DFT-r2SCAN gives a largely disordered RhTi/amorphous HfO2 gate stack, with 2 interfacial O atoms per nm² (remark: a learned potential made the glass) a work function of the parted electrode of 4.275 eV and a unrelaxed work of separation of 4.046 J/m². DFT-HSE06 predicts that SiO2/4H-SiC(0001) interface with Hf on the Si site (incorporated dose: 1.74x10^14 at/cm2) (remark: a nearly equal site gives another shift; energies inside the oxide are probably several eV too high; an idealized interface; this method failed its lab check) has an energy relative to the main interface site (in place of Si, in the interior of 4H-SiC) of 3.30 eV, an energy relative to the main interface site (in place of Si, in the interface) of 0.00 eV and an energy relative to the main interface site (in place of Si, in the interior of SiO2) of 0.83 eV. r²SCAN+rVV10 gives hexagonal Hf(0001) grown on 1:2 ordered perovskite Ba3MgNb2O9(0001) a shortest distance across of 2.08 Å and an interface dipole of 3.58 eV. r²SCAN with HSE06 band edges gives a TiIr3/AlGaN2(10-10) Schottky junction (remark: this method failed its lab check) an electron barrier of 2.22 eV and a hole barrier of 1.96 eV. DFT-r2SCAN gives crystalline WZrN2 on amorphous ZrO2 with 7 O/nm² between them (remark: a learned potential made the glass) a work function of the parted electrode of 4.853 eV. DFT-r2SCAN predicts that a Re3In/amorphous ZrO2 gate stack (remark: a learned potential made the glass) has a work function of the parted electrode of 4.302 eV and a unrelaxed work of separation of 0.884 J/m². r²SCAN with HSE06 band edges predicts that crystalline HfZr on amorphous Al2O3 (remark: a learned potential made the glass; doubtful) has a hole barrier of 4.618 eV. r²SCAN+rVV10 gives tetragonal Pt3Ge(101) grown on chalcopyrite AgInTe2(001) (remark: this method failed a lab check: work of separation) a work of separation of 1.68 J/m². r²SCAN+rVV10 gives cubic LiBr(110) grown on monoclinic As2S3(010) a work of separation of 0.20 J/m², a shortest distance across of 2.93 Å and an interface dipole of 0.23 eV. DFT-r2SCAN predicts that a W3Nb/amorphous HfO2 gate stack (remark: a learned potential made the glass; this method failed a lab check: effective work function on HfO₂) has an effective work function of 3.776 eV. r²SCAN+rVV10 with HSE06 band edges gives Au(111) on Na2O(111) (antifluorite structure) an electron barrier of 2.58 eV. r²SCAN with HSE06 band edges gives a Ti3Pt/Ge(110) Schottky junction (remark: this method failed its lab check) an electron barrier of 0.60 eV and a hole barrier of 0.06 eV. r²SCAN with HSE06 band edges gives a crystalline Ti3AlN4/amorphous HfSiO4 gate stack, with 7 interfacial O atoms per nm² (remark: a learned potential made the glass; doubtful) a hole barrier of 2.973 eV. r²SCAN+rVV10 gives Fdd2 Au2O3(110) on P-43m Cu3TaSe4(100) a work of separation of 1.07 J/m², a shortest distance across of 1.84 Å and an interface dipole of 1.67 eV. DFT-r2SCAN gives a ZrCu5/AlGaSb2(001) Schottky junction an interface energy of 0.58 J/m². r²SCAN+rVV10 with HSE06 band edges predicts that Fm-3m Al(111) on R-3m MgAl2Se4(0001) (remark: this method failed a lab check: a barrier's change between two metals on one substrate) has an electron barrier of 0.55 eV and a hole barrier of 1.41 eV. r²SCAN+rVV10 gives β-ThCl4(101) grown on rhombohedral CuAlO2(01-12) a work of separation of 0.60 J/m², a shortest distance across of 2.41 Å and an interface dipole of 1.13 eV. a dielectric-dependent hybrid + SOC gives the interface of β-Al0.25In0.25Ga1.5O3 with β-Al1.25In0.25Ga0.5O3 (substrate: β-Ga2O3(001)) an electron barrier from the first layer into the second of 0.657 eV, a calculated first layer's gap of 5.036 eV and a calculated second layer's gap of 5.923 eV. r²SCAN with HSE06 band edges predicts that a V/amorphous ZrO2 gate stack (remark: a learned potential made the glass; doubtful) has a hole barrier of 4.031 eV. r²SCAN+rVV10 gives hexagonal LaCu2(10-11) grown on cubic CoSi(100) a work of separation of 2.82 J/m², a shortest distance across of 2.25 Å and a contact potential of -1.46 eV. r²SCAN+rVV10 with HSE06 band edges predicts that tetragonal AgAlS2(110) grown on rhombohedral CaSnF6(01-12) has a valence offset (film less substrate) of 4.86 eV and a conduction offset (film less substrate) of 0.08 eV. r²SCAN+rVV10 predicts that fcc Pd(111) grown on monoclinic Y2MoO6(110) (remark: this method failed a lab check: work of separation) has a work of separation of 0.68 J/m². DFT-r2SCAN gives the interface of CoSi2(111) on Si(111), type A (remark: an idealized interface; this method failed its lab check) an electron barrier of 0.26 eV and a hole barrier of 0.51 eV. r²SCAN+rVV10 with HSE06 band edges predicts that α-B6O(0001) grown on wolframite InNbO4(010) has a valence offset (film less substrate) of 1.71 eV and a conduction offset (film less substrate) of -0.36 eV.